Crystal  Space group  System  Theory  Calculated energy gap [eV]  experimental value
gallium phosphide  F-43m  in the GaAs lattice  PBE  0.55  unstrained GaP (zinc-blende, F-43m): band gap 2.3 eV (indirect)
AgCs2F6Y  P4/mmm  P4/mmm ordered phase, 67% dissimilar pairs  HSE06  3.88  -
Cu2Al2SSe3  C2  on the lattice of Cu2Ga2SSe3  PBE  0.91  -
AlBP2  P3m1  -  PBE  0.48  -
barium aluminum tantalate  P4/mmm  -  PBE  0.95  -
cubic strontium titanate  -  pressurized to 12 GPa  r2SCAN  2.35  SrTiO3 (Pm-3m) at ambient pressure: band gap 3.2 eV (298 K)
Al2AsP  P3m1  -  HSE06@PBE  2.28  -
GeO6SnZn2  R3  -3% equibiaxial strain in (0001)  PBE  1.27  -
Ta4Nb2N3  Cm  -1% biaxial strain in the (001) plane  rSCAN  0.00  -
BeLiP  P4/nmm  -  BLYP  1.44  -
Mg2ZnO3  I4/mmm  +1.6% biaxial strain in the (001) plane, other dimensions held  GLLB-SC  4.42  -
BN  Fmm2  -  GW (G0W0 from PBE)  5.06  BN (phase not stated): band gap 6.4 eV (300 K, indirect)